Calculated properties

Compound, System, Functional, Remark, Result
antipolar Pbca Hf0.5Zr0.5O2 (211) slab in vacuum (2 cation layers), "indices based on a 10.0 × 5.2 × 5.1 Å unit cell, layered Hf/Zr ordering, bare surfaces", r2SCAN+rVV10, not checked against measurements; it may have no barrier to the lower form; only metastable, ⟨d_bond⟩ in cation layer 1 from the higher-E_vac face 2.113 angstrom; ⟨d_bond⟩ in cation layer 2 from the higher-E_vac face 2.115 angstrom
free-standing (001) slab of tetragonal (P42/nmc) HfO2 with 6 cation layers, "indices based on a 3.6 × 3.6 × 5.2 Å unit cell, Cl substituted for 1 O per 25 Å² on each face, 2 Cl per O removed", r2SCAN+rVV10, "not checked against measurements; the film left that phase as it relaxed, and what it became depends on the search", ⟨d_bond⟩ in cation layer 1 from the higher-E_vac face 2.163 angstrom; ⟨d_bond⟩ in cation layer 2 from the higher-E_vac face 2.105 angstrom; ⟨d_bond⟩ in cation layer 3 from the higher-E_vac face 2.108 angstrom; ⟨d_bond⟩ in cation layer 4 from the higher-E_vac face 2.108 angstrom; ⟨d_bond⟩ in cation layer 5 from the higher-E_vac face 2.123 angstrom; ⟨d_bond⟩ in cation layer 6 from the higher-E_vac face 2.138 angstrom